{"formula": "(10-14) surface of FeCl2", "case": "reaction Fe(CH3)2* → Fe vacancy + Fe(CH3)2(g) at a top Fe atom (originally bonded to 5 Cl), 1.50 nm² slab cell", "xc": "HSE06-D3(BJ)//r2SCAN+rVV10", "remark": "not checked against measurements; another spin state is close in energy; includes a rearrangement of the surface; the vacancy's form may be peculiar to r2SCAN+rVV10", "energy to desorb the etch product [eV]": 1.19}
{"formula": "δ-ZnCl2(100)", "case": "reaction Zn(PEt3)* + 2 Cl* → Zn vacancy + ZnCl2(PEt3)(g) at a top Zn atom (originally bonded to 4 Cl), 1.82 nm² cell", "xc": "ωB97M-V//r2SCAN+rVV10", "remark": "not checked against measurements", "energy to desorb the etch product [eV]": 2.64}
{"formula": "fluorinated β-Ga2O3(010), with 11.6 F per nm²", "case": "reaction Ga(tfac)3* → Ga vacancy + Ga(tfac)3(g) (tfac = trifluoroacetylacetonate) at a top Ga atom (originally bonded to 3 F and 2 O), 1.37 nm² cell", "xc": "ωB97M-V//r2SCAN+rVV10", "remark": "not checked against measurements; a state may be metastable; crowded by its periodic images; the surface is metastable, as it has a lower form", "energy to desorb the etch product [eV]": 3.63}
{"formula": "adsorbate-free Cu2O(111)", "case": "reaction CuCl(py)* + H* (on O) → Cu vacancy holding 1 H + CuCl(py)(g) (py = pyridine) at a top Cu atom (originally bonded to 1 O), 1.24 nm² slab cell", "xc": "rev-vdW-DF2//r2SCAN+rVV10", "remark": "not checked against measurements; its electronic state is in doubt", "energy to desorb the etch product [eV]": 2.45}
{"formula": "F-terminated m-HfO2(-111) (18.3 F nm⁻²)", "case": "reaction Hf(CF3COO)4* → Hf vacancy + Hf(CF3COO)4(g) at a top Hf atom (originally bonded to 6 F; already out on the surface, 6.3 Å from its lattice site), surface: rebuilt, cell area: 1.31 nm²", "xc": "ωB97M-V//r2SCAN+rVV10", "remark": "not checked against measurements; crowded by its periodic images; includes a rearrangement of the surface; the surface has many rebuilt forms, and lower ones may exist; the surface is metastable, as it has a lower form", "energy to desorb the etch product [eV]": 5.04}
{"formula": "α-PdCl2 (110)", "case": "reaction PdH* + Cl* → Pd vacancy + PdHCl(g) at a top Pd atom (originally bonded to 4 Cl), 1.55 nm² slab cell", "xc": "HSE06-D3(BJ)//r2SCAN+rVV10", "remark": "not checked against measurements", "energy to desorb the etch product [eV]": 4.61}
{"formula": "5-fold site on the ScF3(100) surface", "case": "reaction Sc(tfac)2* + F* → Sc vacancy + ScF(tfac)2(g) (tfac = trifluoroacetylacetonate) at a top Sc atom (originally bonded to 5 F), 1.62 nm² slab cell", "xc": "ωB97M-V//r2SCAN+rVV10", "remark": "not checked against measurements; a state may be metastable; includes a rearrangement of the surface; the vacancy's form may be peculiar to r2SCAN+rVV10", "energy to desorb the etch product [eV]": 4.92}
{"formula": "(100) surface of AgCl", "case": "reaction Ag(THF)* + Cl* → Ag vacancy + AgCl(THF)(g) at a top Ag atom (originally bonded to 4 Cl), 1.81 nm² slab cell", "xc": "rev-vdW-DF2//r2SCAN+rVV10", "remark": "not checked against measurements; the whole slab distorted, so it may not be the real surface", "energy to desorb the etch product [eV]": 1.94}
{"formula": "GaF3(01-12) at its fivefold site", "case": "reaction Ga(en)* + 3 F* → Ga vacancy + GaF3(en)(g) (en = ethylenediamine) at a top Ga atom (originally bonded to 5 F), 2.01 nm² cell", "xc": "r2SCAN+rVV10", "remark": "not checked against measurements", "energy to desorb the etch product [eV]": 6.11}
{"formula": "(111) surface of CaF2", "case": "reaction Ca(PMe3)* + 2 F* → Ca vacancy + CaF2(PMe3)(g) at a top Ca atom (originally bonded to 7 F), 1.52 nm² slab cell", "xc": "RPBE//r2SCAN+rVV10", "remark": "not checked against measurements", "energy to desorb the etch product [eV]": 4.19}
{"formula": "fluorinated α-Al2O3 (0001) surface with an F coverage of 10.2 nm⁻²", "case": "reaction Al(dmae)2* + F* → Al vacancy + AlF(dmae)2(g) (dmae = 2-dimethylaminoethoxide) at a top Al atom (originally bonded to 3 F and 3 O), surface: rebuilt, cell area: 1.37 nm²", "xc": "RPBE//r2SCAN+rVV10", "remark": "not checked against measurements; the surface has many rebuilt forms, and lower ones may exist", "energy to desorb the etch product [eV]": 2.59}
{"formula": "(10-10) surface of LaCl3", "case": "reaction La(tfac)* + 2 Cl* → La vacancy + LaCl2(tfac)(g) (tfac = trifluoroacetylacetonate) at a top La atom (originally bonded to 8 Cl), 1.96 nm² slab cell", "xc": "RPBE//r2SCAN+rVV10", "remark": "not checked against measurements", "energy to desorb the etch product [eV]": 1.52}